First-principles data

* surface reaction HF(ads) → F(ads) + H(ads) on Co(0001): r2SCAN+rVV10//rev-vdW-DF2 (remark: not checked against measurements) reaction energy (each species adsorbed separately) -1.33 eV
* dissociation of adsorbed Al(C2H5)3Cl into Al(C2H5)3* and Cl* on Al-terminated Al3Ti(110): harmonic transition-state theory on r2SCAN+rVV10//rev-vdW-DF2 (remark: the same calculation in rev-vdW-DF2 missed its lab check on barriers; only an estimate, as no saddle converged; a reactant or product has no intact minimum; further bonds break past the saddle) log10 of the forward rate constant in s⁻¹ (200 °C) 8.1, log10 of the forward rate constant in s⁻¹ (300 °C) 9.1, log10 of the forward rate constant in s⁻¹ (400 °C) 9.7
* reaction SnOCl2(g) → SnCl2(g) + O(g): r2SCAN-D4//ωB97X-D3(BJ) (remark: not checked against measurements) bond dissociation energy at 0 K 2.44 eV
* gas-phase dissociative ionization e⁻ + ScH(vinyl)2 → ScH(vinyl)⁺ + C2H3 + 2 e⁻: CCSD(T)//ωB97X-D3(BJ) (remark: not checked against measurements) thermochemical threshold energy at 0 K 9.82 eV